Calculated properties

V_O in a-Ga-Zn-O (Ga:Zn = 2:1), averaged over sites by hybrid DFT (HSE06) (remark: a learned potential made the glass; not checked against measurements; the RPA puts such levels lower in energy) => (2+/0) charge transition level below the CBM 0.49 eV, EC − ε(+2/0) after any downhill hop in each charge state 0.35 eV, +2/0 charge transition level below the conduction-band edge, without any site change between charge states 0.55 eV
elementary step CN* → C* + N* on CoSi(100) (Co/Si-terminated) by optB88-vdW//rev-vdW-DF2 (remark: not checked against measurements; the surface itself rearranges) => reaction energy relative to isolated adsorbed species, without coadsorbate interactions 1.01 eV
gas-phase dissociative ionization e⁻ + GaH(NMe2)2 → Ga(NMe2)2 + H⁺ + 2 e⁻ by r2SCAN-D4//ωB97X-D3(BJ) (remark: not checked against measurements) => thermodynamic energy threshold E_thr at 0 K 16.94 eV
polar-oriented Al0.25Ga0.75N with Si3N4 overlayers, N atom (bonded to 2 Si at 1.64 to 1.65 Å with an angle of 137°; 3.0 Å from the defect's centre; 3.7 Å into the amorphous Si3N4 from the interface at the N face (000-1) of Al0.25Ga0.75N) at an N vacancy (charge -1; 1.8 Å into the amorphous Si3N4 from the interface at the N face (000-1) of Al0.25Ga0.75N) in a stack by r2SCAN ΔSCF on HSE06 geometries (remark: atoms' shifts narrowly missed their lab check; one small model of the interface; includes this model's interface dipole) => N 1s core-level shift relative to the mean binding energy inside defect-free Al0.25Ga0.75N -2.16 eV
otherwise H-covered Si(001)-2×1, with one Sb atom in the nearest like top site that isn't bonded to the site, reaction Ge2H6(g) → GeH3* + GeH3* (dissociative adsorption) at the two atoms of one dimer (bare Si and bare Si), no H on Sb, 2.36 nm² cell by rev-vdW-DF2//r2SCAN+rVV10 (remark: not checked against measurements) => pre-reaction adsorption energy, negative when bound -0.54 eV, reaction energy from separated reactants to product -2.49 eV
a-In2O3, In atom (with a share of the trapped electrons; neighbours O at 2.10, 2.16 and 2.19 Å; nearest metal In at 2.85 Å; 3.41 Å from the defect) at interstitial H (charge -1; as a hydroxyl; nearest metals In at 2.7 Å, In at 2.8 Å, In at 2.9 Å, In at 3.0 Å and In at 3.1 Å) by HSE06 on r2SCAN geometries (remark: such values missed their lab check, which had only other elements; a learned potential made the glass; it may ionize in a larger cell; metals trap two of the electrons, and in HSE06 such forms are almost never as stable as charge +1) => C_Q (e²qQ/h) of ¹¹⁵In -250 MHz, quadrupolar asymmetry 0.83
amorphous InGaZnO4 of low density (5.24 g/cm³), Zn atom (bonded to 4 O; 3.34 Å from the defect) at an O vacancy (charge 0; the missing O was bonded to 3 In and 1 Zn; nearest metals In at 1.5 Å, In at 2.0 Å, Zn at 2.8 Å, In at 2.8 Å and In at 3.3 Å) by DFT (r2SCAN) (remark: such values missed their lab check; a learned potential made the glass) => ⁶⁷Zn C_Q -22.6 MHz, quadrupolar asymmetry 0.30
wurtzite AlN with 12.5% Ca and 12.5% Ti on the cation sublattice, 0 GPa, Al36Ca6Ti6N48 quasirandom supercell, single configuration by hybrid DFT (HSE06) (remark: this method missed its lab check) => calculated energy gap (counting any defect levels) 2.45 eV
wurtzite GaN with 33.3% Ca and 16.7% Ta on the cation sublattice, zero stress, one Ga24Ca16Ta8N48 special quasirandom structure (SQS), single-domain by DFT (LDA) (remark: the same calculation in r2SCAN+rVV10 missed its lab check; uncertain, as one strain is very soft) => piezoelectric charge coefficient (d31) -10.3 pm/V, piezoelectric charge coefficient (d15) -7.0 pm/V
the reaction RuCp2* + H* → Ru(Cp)* + CpH* on Ru/Si-terminated CsCl-type RuSi(110) by optB88-vdW//rev-vdW-DF2 (remark: this method puts whole depositions too far uphill) => reaction energy relative to isolated adsorbed species, without coadsorbate interactions -1.11 eV
bare TiN(100) slab, (2,4-dimethylpentadienyl)(ethylcyclopentadienyl)ruthenium adsorbed on a full inhibitor layer of aniline (bound by aniline → C6H6N* + ½ H2; 4.5 per nm²), less one molecule per cell,, A = 1.78 nm² per cell by transition-state theory on optB88-vdW//r2SCAN+rVV10 (remark: not checked against measurements; its electronic state is in doubt; with estimated vibrations) => molecular desorption activation energy from the local Arrhenius slope at 250 °C 0.84 eV, log10 k_des (k_des in s⁻¹) for desorption of the intact molecule at 150 °C 8.9, log10 k_des (k_des in s⁻¹) for desorption of the intact molecule at 250 °C 10.8, log10 k_des (k_des in s⁻¹) for desorption of the intact molecule at 350 °C 12.1
SiMe3(NHSiMe3) adsorbed on AlN(0001), with NH2 on three in four of the top Al atoms and NH3 on the rest, adsorbed without dissociation, 1.00/nm² by HSE06-D3//r2SCAN+rVV10 (remark: not checked against measurements; the slab has an unscreened polarization field) => adsorbate binding energy Eb (more negative = stronger binding) -0.70 eV
HfCoAs (space group #62), crystal structure from r2SCAN, cell edges b, a, c in order of increasing length by DFT-PBEsol (remark: its Fermi surface is small, so slight doping could change this greatly) => ballistic conductance per unit area across the (001) plane 0.0414 ×10¹⁵ S/m², ballistic conductance per unit area across the (100) plane 0.0351 ×10¹⁵ S/m², ballistic conductance per unit area across the (010) plane 0.0531 ×10¹⁵ S/m², ballistic conductance per unit area across the (110) plane 0.0496 ×10¹⁵ S/m², ballistic conductance per unit area across the (101) plane 0.0420 ×10¹⁵ S/m², ballistic conductance per unit area across the (011) plane 0.0516 ×10¹⁵ S/m²
adsorbate-free Ru(0001), Ga atom (in CH3Ga; bonded to C, and to 3 Ru of the surface) of reacted GaMe3 (split into CH3Ga (on Ru) and 2 × CH3 (on Ru)), surface coverage 0.99 nm⁻² by PBEsol ΔSCF on r2SCAN+rVV10 geometries (remark: not checked against measurements; other products may be lower) => core-level Ga 2p3/2 binding-energy shift (relative to Ga bonded to 3 C in gaseous GaMe3, after adding the adsorbate-free surface's work function) -1.83 eV
gas-phase DI channel e⁻ + CrO2Cl2 → 2e⁻ + CrOCl2⁺ + O by PBE0-D3(BJ)//ωB97X-D3(BJ) (remark: not checked against measurements; the double hybrid and the other functionals disagree) => thermodynamic energy threshold E_thr at 0 K 14.10 eV
free pair of neutral lithium and xenon atoms, lowest-energy state found, with respect to the isolated atoms by scalar-relativistic PBE0 (remark: not checked against measurements) => pair potential V(r) at r = 0.35 Å 950.3 eV, pair potential V(r) at r = 0.4 Å 689.6 eV, pair potential V(r) at r = 0.45 Å 517.3 eV, pair potential V(r) at r = 0.5 Å 396.5 eV, pair potential V(r) at r = 0.6 Å 240.5 eV, pair potential V(r) at r = 0.7 Å 150.3 eV
N2 precursor or reactant on an unpassivated α-Al2O3(0001) surface, adsorbed without dissociation, 0.73/nm² by r2SCAN+rVV10 => surface deformation energy 0.07 eV, deformation energy of the adsorbate 0.00 eV, interaction term of the adsorption energy, with adsorbate and surface in their deformed geometries -0.56 eV, Ec^nl contribution to E_ads -0.09 eV, change in zero-point vibrational energy on adsorption 0.05 eV, maximum harmonic frequency of the adsorbate 2445 cm^-1
ZnO:F (P63mc, [F] = 1.2×10²¹ cm⁻³, 2.78% of O sites), neutral dopants in a periodic supercell, undoped r2SCAN lattice parameters, without SOC by DFT (r2SCAN) (remark: not checked against measurements) => no. of mobile electrons per dopant atom 1
asymmetric CSL boundary of fcc Rh with an O interstitial, Σ75, 52.2°, (3 -4 0)/(2 -11 10), site at rank 84 of 164 in descending stability according to a machine-learned interatomic potential, solute atoms per area 0.92 nm⁻² by DFT-PBEsol (remark: not checked against measurements) => segregation energy relative to the most stable bulk Rh site (negative = bound) -0.72 eV
S at the Σ13 (431)[-111] symmetric tilt grain boundary in bcc Mo, interstitial, 3.95 solute atoms per nm² by LAK + Landauer transport (remark: the same calculation in r2SCAN missed its lab check on pure metals' clean boundaries; may not be converged) => added area-specific resistance vs. the undoped boundary 0.176 fΩ m², area-specific resistance 1.04 fΩ m², mean probability of electron backscattering at the interface 54.1 %, Landauer conductance per unit area 0.5213 ×10¹⁵ S/m²
SiCl3CH3_ads on nickel (111) by detailed balance with unit sticking on optB88-vdW//rev-vdW-DF2 (remark: the same calculation in rev-vdW-DF2 missed its lab check on binding energies) => log10(kd/s⁻¹) for desorption at 200 °C 10.1, log10(kd/s⁻¹) for desorption at 300 °C 11.0, log10(kd/s⁻¹) for desorption at 400 °C 11.7
a-Si:H supercell of composition H12Si108 (hydrogen atomic fraction 10%), reaction Si-Si + HF → Si-F + H-Si of one molecule with one Si-Si bond, at one 2.49 Å bond selected for its low-energy transition state, attacked Si coordinated to 4 Si, leaving Si to 4 Si at 82°, 111° and 132° to that bond by rev-vdW-DF2 on r2SCAN+rVV10 geometries (remark: the same calculation in r2SCAN+rVV10 missed its lab check on reaction energies; a learned potential made the glass; some cells of the glass have a lower form) => reaction energy relative to the gas-phase molecule and the pristine glass (negative = exothermic) -1.43 eV
Ru(0001)/TiN(111)/Ru(0001) junction with an 7-atomic-plane, N-terminated rock-salt TiN spacer between hcp Ru electrodes, stacking sequence from the bottom, 9:7:9 surface-cell match, coherency strain at most 1.6%, relative azimuthal rotation of close-packed rows between neighbours 19° then 19° by DFT-PBEsol (remark: the same calculation in r2SCAN missed its lab check; an idealized interface) => adhesion energy between the TiN and the upper Ru 3.19 J m⁻²
D019 MoRh3, crystal structure from r2SCAN by PBEsol + Boltzmann transport with a constant mean free path (remark: the same calculation in r2SCAN missed its lab check) => ordinary RH (B ∥ a, B → 0, 295 K) 0.327 ×10⁻¹⁰ m³/C, low-field ordinary Hall coefficient RH at 295 K for B ∥ c 2.13 ×10⁻¹⁰ m³/C, direction-averaged ordinary low-field Hall coefficient RH at 295 K (negative for electrons) 0.927 ×10⁻¹⁰ m³/C
HfO2 in the tetragonal P42/nmc phase with 6.25% silicon substitution on the cation sublattice, in-plane lattice fixed to the polar phase's (001) plane at +3% biaxial strain, most stable orientation of this phase, one Hf30Si2O64 special quasirandom structure by HSE06 on r2SCAN+rVV10 geometries (remark: not checked against measurements; the tetragonal cell is distorted, and is tetragonal only on average) => calculated energy gap (counting any defect levels) 6.06 eV
fluorinated β-Ga2O3(010) with 11.6 F/nm², reaction Ga(dmae)* + F* + Hdmae(g) → Ga(dmae)2* + HF(g) (dmae = 2-dimethylaminoethoxide) at a top Ga atom (originally bonded to 3 F and 2 O), surface area of 1.37 nm² per cell by RPBE//r2SCAN+rVV10 (remark: not checked against measurements; a state may be metastable; the surface is metastable, as it has a lower form) => ligand-uptake reaction energy 0.82 eV
amorphous ternary oxide containing indium and gallium in a mole ratio of 1 to 2, O atom (bonded to 3 Ga; 3.26 Å from the defect) at interstitial H (charge -1; as H on metal; nearest metals In at 1.9 Å, In at 1.9 Å, Ga at 2.7 Å, Ga at 2.8 Å and Ga at 3.3 Å) by HSE06 on r2SCAN geometries (remark: such values missed their lab check; a learned potential made the glass; usually not the lowest form at this charge) => NQCC C_Q for ¹⁷O 6.93 MHz
lone F atom on a substrate-free monolayer of hexagonal BN with one vacant B site by HSE06-D3(BJ) on r2SCAN+rVV10 geometries (remark: r2SCAN+rVV10 missed the one such barrier measured; partly strain, at r2SCAN+rVV10's lattice constant) => energy of the membrane-crossing transition state relative to the separated atom and sheet -1.92 eV, energy relative to ½ F2 (at the transition state for passing through) -1.16 eV, energy relative to an adatom on the pristine sheet (at the transition state for passing through) -0.83 eV
slab model of the orthorhombic Pbcn Hf0.5Zr0.5O2 (010) surface (free-standing, 8 cation layers), Miller indices referred to a 4.9 × 5.7 × 5.2 Å cell, alternating Hf and Zr planes, clean surface by r2SCAN+rVV10 (remark: not checked against measurements) => avg. bond length (cation layer no. 1 from the higher-vacuum-level surface) 2.042 Å, avg. bond length (cation layer no. 2 from the higher-vacuum-level surface) 2.087 Å, avg. bond length (cation layer no. 3 from the higher-vacuum-level surface) 2.089 Å, avg. bond length (cation layer no. 4 from the higher-vacuum-level surface) 2.089 Å, avg. bond length (cation layer no. 5 from the higher-vacuum-level surface) 2.089 Å, avg. bond length (cation layer no. 6 from the higher-vacuum-level surface) 2.089 Å
polar orthorhombic HfO2 (space group #29), Pd_i center, in the most stable geometry along its diffusion pathway by DFT-PBEsol (remark: a rival form or path lies close; not checked against measurements) => trace of the relaxation volume tensor for q = +2, EF at the VBM 16.5 Å³, relaxation volume ΔV_rel of the +2 charge state, Fermi energy at the conduction band edge 20.2 Å³
C54 TiSi2 (space group Fddd), Sn on Ti's site next to a vacancy of Ti, in the lowest form on its migration path by DFT-PBEsol (remark: a rival form or path lies close; not checked against measurements) => lowest eigenvalue of the elastic dipole tensor (positive for lattice expansion) 0.9 eV, middle principal value of the elastic dipole tensor Pij (positive = expands the crystal) 8.1 eV, largest principal value of the elastic dipole tensor (positive for lattice expansion) 13.5 eV
gas-phase reaction RuO4 + cyclo[NHSiH2NHSiH2] → RuO3(cyclo[NSiH2NHSiH2])(OH), second reactant: a molecular model of a silazane ring of two Si; surface modeled: silicon nitride by transition-state theory with Eckart tunneling on PBE0-D3(BJ)//ωB97X-D3(BJ) (remark: not checked against measurements; a structure keeps a stray imaginary mode; spin-contaminated) => base-10 logarithm of the limiting high-pressure rate constant k∞ in cm³ molecule⁻¹ s⁻¹ at 100 °C -31.0, base-10 logarithm of the limiting high-pressure rate constant k∞ in cm³ molecule⁻¹ s⁻¹ at 200 °C -27.4, base-10 logarithm of the limiting high-pressure rate constant k∞ in cm³ molecule⁻¹ s⁻¹ at 300 °C -25.1, base-10 logarithm of the limiting high-pressure rate constant k∞ in cm³ molecule⁻¹ s⁻¹ at 400 °C -23.4